Calculated properties

Crystal; Space group; Functional; Result
Pt₆Si₅; #11; r2SCAN; "highest phonon frequency 475 cm-1; mean phonon frequency 203 cm-1; Debye temperature of the mean phonon frequency 389 K; widest phonon gap 11 cm-1; zero point energy 37.7 meV/atom; isochoric specific heat at 298 K 0.189 J/(g K)"
MgTi2O5; Cmc21; r2SCAN; "highest phonon frequency 888 cm-1; highest longitudinal phonon frequency at gamma 888 cm-1; mean phonon frequency 397 cm-1; Debye temperature of the mean phonon frequency 762 K; widest phonon gap 20 cm-1; zero point energy 73.9 meV/atom"